Simulation summary

* one Ag adatom on H/Ge(100)-(2×1) with H–Ge–Ge–H dimers: transition-state theory on PBEsol with r2SCAN+rVV10's prefactor (remark: the same calculation in r2SCAN+rVV10 missed its lab check on barriers; the search for paths was incomplete; a lower route may have been missed; a saddle lies slightly off the traced path; it lies within the top layers, so is no ordinary adatom; it has partly or wholly broken a bond of the surface; relaxed in another spin state, of nearly the same energy; the prefactor is assumed, and may be tenfold off) hopping rate per path in the second easiest direction at 25 °C 330 s⁻¹, hopping rate per path in the second easiest direction at 100 °C 27000 s⁻¹, hopping rate per path in the second easiest direction at 250 °C 4.2e+06 s⁻¹, hopping rate per path in the second easiest direction at 400 °C 6.9e+07 s⁻¹